compound, symmetry, case, theory, remark, result
ZrN, Fm-3m, in hydrostatic tension, r2SCAN, past the first instability in r2SCAN, hydrostatic tensile stress at a mean linear strain of 20% 43.3 GPa
scandium trialuminide, #221, "L12 structure, equal triaxial tension", RPBE, past the first instability in r2SCAN, hydrostatic tensile stress at a mean linear strain of 12% 13.1 GPa; hydrostatic tensile stress at a mean linear strain of 14% 13.4 GPa; hydrostatic tensile stress at a mean linear strain of 16% 13.4 GPa; hydrostatic tensile stress at a mean linear strain of 18% 13.3 GPa; hydrostatic tensile stress at a mean linear strain of 20% 13.0 GPa